| Formula | Space group | Case | Functional | Remark | Net spin on the atom (in its Voronoi cell) [electrons] |
|---|---|---|---|---|---|
| 4H-SiC | - | Al_Si–O_C, 4H polytype, charge 0, spin 1/2, on the hexagonal site of C and the quasi-cubic site of Si, about C1 symmetry, nucleus: Si with 4 C at 1.87 to 1.89 Å, 2.9 Å from the atom with the most spin, the 3rd highest in isotropic coupling's size of 3 such | DD-PBE0 on HSE06 geometries | - | 0.031 |
| monoclinic HfO2 | P21/c | Ca on Hf's site next to Zr on Hf's site, charge -1, spin 1/2, about C1 symmetry, nucleus: Hf with 7 O at 2.04 to 2.24 Å, 3.2 Å from the atom with the most spin | DD-PBE0 on HSE06 geometries | this charge is never the stable one | -0.003 |